According to r2SCAN meta-GGA, a (001) slab of Mg3PdIn (≈9-Å-thick layer with the outermost In substituted by Sn, indices in the ordered crystal's lattice basis) (remark: doubtful) has a WF of 4.09 eV.
According to r2SCAN meta-GGA, the (100) face of ZrCoBC (No. 129) (8.4 Å thick film) has a WF of 4.32 eV.
At the optB86b-vdW level, the (100) face of LaPdNiGe2 (No. 129) (4.2 Å thick film) shows a WF of 4.02 eV.
According to DFT (PBEsol), the (100) face of Mn5Co (No. 65) (3.5 Å thick film) has a WF of 3.87 eV.
At the HSE06 hybrid DFT level, the (110) face of Ti3CuZn2 (No. 123) (5.9 Å thick film) shows a WF of 3.80 eV.
At the DFT (PBEsol) level, a (110) slab of Hf2Au3 (ca. 7 Å thick, outermost gold exchanged for silver) shows a WF of 4.41 eV.
According to DFT (PBEsol), the (001) surface of MoIr2 (I41/amd) (11.5 Å film) has a WF of 5.10 eV.
At the r2SCAN+SOC level, the (110) face of Y3Cu (No. 123) (7.3 Å thick film) shows a WF of 2.93 eV.
According to HSE06 hybrid DFT, the (001) face of Y2AgSe (No. 63) (4.1 Å thick film) has a WF of 3.16 eV.
According to DFT (PBEsol), a (001) slab of Ta3Mo (thickness ≈ 11 Å, indexed as {332} in the underlying cubic cell, W substituted for the outermost Ta) has a WF of 4.34 eV.
According to r2SCAN meta-GGA, the (100) face of Ga2Sn2Bi (No. 127) (8.5 Å thick film) has a WF of 4.25 eV.
At the optB88-vdW level, the (100) surface of MoGeSi (P4/nmm) (13.6 Å film) shows a WF of 4.82 eV.
According to HSE06 hybrid DFT, a (100) slab of YZrAs (approximately 8 Å thick, indexed in the unit cell of the ordered structure) has a WF of 3.65 eV.
According to r2SCAN meta-GGA, a (110) film of Hf4C3N (about 11 Å thick ({100} on the underlying cubic axes), with O for the outermost C) has a WF of 2.73 eV.
According to HSEsol, the (100) face of Pt3Pd7 (No. 12) (20.6 Å thick film) has a WF of 5.16 eV.
According to HSE06 hybrid DFT, the (100) face of IrRh2Co4 (No. 12) (8.5 Å thick film) (remark: doubtful) has a WF of 4.36 eV.
At the DFT (PBEsol) level, the (010) face of Ti2W (No. 11) (6.7 Å thick film) shows a WF of 4.61 eV.
According to DFT (PBEsol), the (10-10) face of LaRu2NiGa4 (No. 166) (4.8 Å thick film) has a WF of 4.22 eV.
According to HSE06 hybrid DFT, the (010) face of Cu7Zn2Ga2 (No. 44) (16.2 Å thick film) has a WF of 4.27 eV.
At the r2SCAN meta-GGA level, the (11-20) surface of Fe2CoNi (R3m) (6.2 Å film) (remark: doubtful: the cells may differ in a second way, such as a distortion that only some of them made, so their differences needn't come from the stated change) shows a WF of 4.00 eV.
At the HSE06 hybrid DFT level, the (111) face of ZrCd3 (No. 221) (10.0 Å thick film) shows a WF of 3.94 eV.
At the r2SCAN+D3(BJ) level, the (001) face of YZr2N3 (No. 139) (20.9 Å thick film) shows a WF of 2.09 eV.
At the optB88-vdW level, the (100) face of Fe2ZrSi2 (No. 139) (3.8 Å thick film) shows a WF of 4.50 eV.
According to DFT-LDA, the (100) surface of AgInSn3 (C2/m) (9.2 Å film) has a WF of 4.17 eV.
According to HSEsol, the (10-11) surface of V4Cr (R-3m) (13.8 Å film) has a WF of 3.81 eV.
According to DFT-LDA, the (001) surface of CaCuP2 (Cmcm) (12.8 Å film) (remark: doubtful: the cells may differ in a second way, such as a distortion that only some of them made, so their differences needn't come from the stated change) has a WF of 4.04 eV.
According to r2SCAN meta-GGA, the (0001) face of La2Pt6Zn (No. 164) (6.1 Å thick film) (remark: doubtful) has a WF of 4.60 eV.
At the TASK level, the (110) face of molybdenum diarsenide (No. 12) (6.1 Å thick film) shows a WF of 4.55 eV.
At the r2SCAN meta-GGA level, the (11-20) face of ZrPdSn (No. 194) (9.3 Å thick film) shows a WF of 4.42 eV.
At the BLYP level, the (010) face of LaYIrGa (No. 38) (8.3 Å thick film) shows a WF of 1.82 eV.
At the optB88-vdW level, the (001) face of Pt2Au3Ag2 (No. 12) (17.0 Å thick film) shows a WF of 5.21 eV.
According to DFT (PBEsol), the (10-11) surface of Ni2AuSn2Sb2 (R-3m) (7.3 Å film) has a WF of 4.33 eV.